Calculated properties

hybrid DFT (HSE06) run on (100) ScZrTiAl surface in P4/nmm, No. 129, film 8.3 angstroms in thickness finished: work function = 3.5 eV
v2-sregTM run on (001) MnAlSi surface in P4/nmm, No. 129, film 17.1 angstroms in thickness finished: work function = 4.8 eV
DFT-PBEsol run on (110) LuNiAl2 surface in Cmcm, No. 63, film 11.1 angstroms in thickness finished: work function = 4.6 eV
MS-PBEl run on (100) YScSb surface in P4/nmm, No. 129, film 10.7 angstroms in thickness finished: work function = 3.4 eV
r²SCAN+SOC run on (100) Ba3Sr2Pd surface in Immm, No. 71, film 8.7 angstroms in thickness finished: work function = 2.4 eV
DFT-PBEsol run on SrPd5Bi2, (001)-cut slab, slab thickness of about 12 Å, indexed in the ordered cell, Bi atoms nearest the surface replaced with Pb finished: work function = 4.1 eV
DFT-PBEsol run on PtCuAl, (110)-cut slab, ca. 8 Å thick finished: work function = 4.7 eV
r²SCAN+SOC run on (010) Y6PtZn5 surface in Cmmm, No. 65, film 22.3 angstroms in thickness finished: work function = 3.6 eV
DFT-PBEsol run on AgZnGa, (11-20)-cut slab, approximately 9 Å thick, with Li on the outermost Ag sites finished: work function = 3.7 eV
DFT (r2SCAN) run on (10-10) WNi2 surface in P6/mmm, No. 191, film 3.5 angstroms in thickness finished: work function = 4.8 eV
DFT-PBEsol run on (110) VSnO4 surface in I41md, No. 109, film 4.6 angstroms in thickness (remark: doubtful) finished: work function = 5.7 eV
r²SCAN+SOC run on (100) Hf2CN surface in P4/nmm, No. 129, film 8.0 angstroms in thickness finished: work function = 3.1 eV
DFT (r2SCAN) run on (100) CaAuCuGe2 surface in I-4m2, No. 119, film 10.6 angstroms in thickness finished: work function = 4.1 eV
SCAN+rVV10 run on (110) RuPtNi2Al4 surface in P4mm, No. 99, film 10.6 angstroms in thickness finished: work function = 5.0 eV
r²SCAN+rVV10 run on TiSi (titanium monosilicide) in Cmmm, No. 65, (010) face, film 8.3 angstroms in thickness finished: work function = 3.6 eV
BEEF-vdW run on (010) CrPtNi3 surface in C2/m, No. 12, film 7.2 angstroms in thickness finished: work function = 5.1 eV